formula; space group; case; theory; remark; specific surface energy [J/m^2]; observed
tetragonal HfWTe8 (100) surface; P422; 6.6-Å-thick slab; SevenNet-0 (machine-learned potential); -; 0.0; -
tetragonal Sr2ZrSnO6 (100) surface; P4/mbm; 5.8-Å-thick slab; rigid-ion Morse (force field); -; 1.6; -
rock-salt NbC; Fm-3m; (001) surface, 11.2 Å film; PBE; -; 1.4; NbC (Fm-3m): mean surface energy 2.35 J/m²
In2GaAl3As6; C2/m; (100) surface, 6.8 Å film; PET-OMat-S (machine-learned potential); -; 0.4; -
Ru2CuAl6; C2/m; (100) surface, 4.2 Å film; PET-MAD-S 1.6 (machine-learned potential); -; 1.6; -
orthorhombic MoFe2B4 (001) surface; Immm; 6.3-Å-thick slab; r2SCAN; doubtful: it includes the strain energy of another functional's geometry; 2.1; -
Ga3Al2P5; Cm; (010) surface, 3.8 Å film; PBE+D4; doubtful: it includes the strain energy of another functional's geometry; 0.9; -
monoclinic Ru2Ir (001) surface; C2/m; 6.2-Å-thick slab; PBE; -; 3.1; -
trigonal ScCuS2 (11-20) surface; P3m1; 7.5-Å-thick slab; PW91; doubtful: it includes the strain energy of another functional's geometry; 0.6; -
tetragonal SnSiO4 (100) surface; P-42_1m; 9.1-Å-thick slab; LDA; doubtful: it includes the strain energy of another functional's geometry; 1.4; -
C49 TiSi2; Cmcm; (001) surface, 5.4 Å film; LDA; doubtful: it includes the strain energy of another functional's geometry; 2.1; -
tetragonal Cu2TlTe2 (101) surface; I4/mmm; 11.7-Å-thick slab; LDA; doubtful: it includes the strain energy of another functional's geometry; 0.4; -
trigonal thallium pyrovanadate (Tl4V2O7); P-3m1; (10-10) surface, 10.5-Å-thick slab; r2SCAN; -; 0.3; -
B20 cobalt monosilicide (001) surface; -; 6.6-Å-thick slab; MACE-MPA-0+D3(BJ) (machine-learned potential); -; 2.8; -
tetragonal Lu2Si3N4O3 (100) surface; P-42_1m; 7.6-Å-thick slab; PBEsol; doubtful: it includes the strain energy of another functional's geometry; 2.5; -
rock-salt CsF; Fm-3m; (110) surface, 4.3 Å film; PBE; doubtful: it includes the strain energy of another functional's geometry; 0.2; -
CuPt-ordered Ga2PAs (11-20) surface; -; 6.0-Å-thick slab; PET-OMat-S+D3(BJ) (machine-learned potential); -; 0.9; -
FeB-type HfSi; Pnma; (100) surface, 13.6 Å film; r2SCAN; -; 2.6; -
Sn4As3; R-3m; (10-11) surface, 10.7 Å film; LDA; doubtful: it includes the strain energy of another functional's geometry; 0.7; -
rhombohedral HfZrCN (11-20) surface; R3m; 9.8-Å-thick slab; r2SCAN; doubtful: it includes the strain energy of another functional's geometry; 3.3; -
orthorhombic calcium chloride (010) surface; Pnnm; 6.5-Å-thick slab; PBE; -; 0.2; -
orthorhombic Fe2Ni3 (001) surface; Immm; 6.3-Å-thick slab; LDA; doubtful: it includes the strain energy of another functional's geometry; 3.3; -
YSc5N6; C2/m; (100) surface, 20.6 Å film; PBE; -; 1.3; -
scheelite-type lead molybdate (001) surface; -; 12.0-Å-thick slab; WC; doubtful: it includes the strain energy of another functional's geometry; 0.3; -